compound	symmetry	system	experiment	method	remark	result
Ga₄Te₂SeS	R3m, no. 160	-	-	rev-vdW-DF2	doubtful: the gap is so narrow that the bands may be inverted	hole conductivity effective mass (directional harmonic mean) 0.143 m_e
C₃H₆CrN₂O₆	P2₁/m, no. 11	-1.5% (001) biaxial strain	-	rVV10	doubtful: the cell isn't fully relaxed	hole conductivity effective mass (directional harmonic mean) 4.692 m_e; E(ε) − E(0) 0.514 meV per atom; average in-plane normal stress (+ tensile, − compressive) -0.445 GPa
Zn₃BeSe₄	P4̄3m, no. 215	uniaxial [001] strain of -3%	-	r2SCAN	-	hole conductivity effective mass (directional harmonic mean) 0.377 m_e; E(ε) − E(0) 3.559 meV per atom; axial stress under uniaxial loading (tensile positive) -1.724 GPa
Ta₂SrPb₃S₉	P3̄m1, no. 164	-	-	r2SCAN	-	hole conductivity effective mass (directional harmonic mean) 0.905 m_e
PbCdMg₂SeTe₃	Pm, no. 6	-	-	EV93	-	hole conductivity effective mass (directional harmonic mean) 0.699 m_e
ZnTe	P6422	at 4 GPa	ZnTe (F-43m) at ambient pressure: hole mass = 0.6 m_e (300 K)	TASK	-	hole conductivity effective mass (directional harmonic mean) 0.331 m_e
In₄AgI₅	R3̄m, no. 166	-	-	LAK	-	hole conductivity effective mass (directional harmonic mean) 0.347 m_e
SnLi₂GeS₄	Cm, no. 8	-0.5% (100) biaxial strain	-	SCAN+rVV10	doubtful	hole conductivity effective mass (directional harmonic mean) 0.643 m_e